MnPd2 (Pnma) / PBEsol / longest Mn–X distance (X = first-shell neighbor): 2.841 Å
Cs2MnTe2 (Ibam), -4.5% uniaxial deformation along [010] / r2SCAN / longest Mn–X distance (X = first-shell neighbor): 2.777 Å / mean transverse normal strain: 1.136 %
MnFePd3Ni3 (Pmmm), +1.6% uniaxial deformation along [010] / r2SCAN / longest Mn–X distance (X = first-shell neighbor): 2.764 Å / mean transverse normal strain: -0.555 %
MnSnBi (Fmmm), (010) plane strained biaxially by -0.75% / PBE / longest Mn–X distance (X = first-shell neighbor): 2.951 Å / lattice strain Δd/d_0 of the (010) planes: 0.546 %
manganous pyrophosphate (P2_1/c), (001) plane strained biaxially by +0.8% / LDA (remark: not the ground state) / longest Mn–X distance (X = first-shell neighbor): 2.243 Å / lattice strain Δd/d_0 of the (001) planes: -0.942 %
NbMnIrNi (Pmm2) / PBEsol / longest Mn–X distance (X = first-shell neighbor): 2.745 Å
Mn4Se3Te (Pmm2), -2.4% uniaxial deformation along [100] / PBE / longest Mn–X distance (X = first-shell neighbor): 3.257 Å / mean transverse normal strain: 0.713 %
MnFeNi2 (Imm2), (100) plane strained biaxially by +1% / PBEsol / longest Mn–X distance (X = first-shell neighbor): 2.524 Å / lattice strain Δd/d_0 of the (100) planes: -0.957 %